Calculated properties

Compound & Space group & Theory & Effective mass of electrons [mₑ] \\
\hline
monoclinic Sr$_{7}$Mn$_{4}$O$_{15}$ & No. 14 & r2SCAN+U & 6.30 \\